Crystal  Space group  System  Theory  Result
Lu7NbSn16  P-1  -  DFT (r2SCAN)  bulk modulus B 70 GPa
Rb₆Pb₆Ti₄Si₂O₂₁  P3̄1m  -  DFT (r2SCAN)  cell volume per atom 19.0 A^3/atom
InP3N6  I-42d  Hf on In's site  the study of a defect in HSE06 (with r2SCAN's lattice and size correction)  EC − ED for Hf (HSE06) 0.86 eV; HSE06 depth of the defect's deepest level from the nearer band edge 0.86 eV
Cs₃CaSn₂Br₉  Ima2  -  r2SCAN+rVV10  volumetric mass density 4.13 g/cm³; decomposition energy (negative if stable) 4 meV per atom; E_coh 3.31 eV/atom